Simulation summary

| crystal | space group | case | method | remark | result |
|---|---|---|---|---|---|
| Ca₂Rh₃Zn | R3̄m | +2% [0001] uniaxial strain, lateral dimensions fixed | WC | - | DOS near EF (about ±0.2 eV) 0.970 states/eV per atom |
| Zr₂InGe | P4/mmm | in the Ti₂InGe lattice | PBEsol | - | DOS near EF (about ±0.2 eV) 0.346 states/eV per atom; mean Fermi velocity ⟨vF⟩ 6.378 10⁵ m/s |
| Ba₂WCuO₆ | I4/mmm | +1% (001) biaxial strain | PBEsol | - | DOS near EF (about ±0.2 eV) 0.201 states/eV per atom; spin polarization around the Fermi energy -58.89 %; largest local spin magnetic moment μ_spin 0.598 μB; elastic strain energy 1.008 meV atom⁻¹; half-trace of the in-plane stress tensor (compression negative) 0.370 GPa |
| ordered ScP₀.₂As₀.₈ | Immm | - | r2SCAN | - | DOS near EF (about ±0.2 eV) 0.105 states/eV per atom |
| Cu₄AgAl₅ | P4/mmm | - | r2SCAN | - | DOS near EF (about ±0.2 eV) 0.309 states/eV per atom |
| Ti5Zn2Al | I4/mmm | - | LDA | - | DOS near EF (about ±0.2 eV) 1.069 states/eV per atom |
| NpOI | P4/nmm | - | mBEEF | doubtful | DOS near EF (about ±0.2 eV) 1.540 states/eV per atom; spin polarization around the Fermi energy 100 % |
| Sc3HfAg4 | P4/mmm | - | BLYP | - | DOS near EF (about ±0.2 eV) 1.115 states/eV per atom |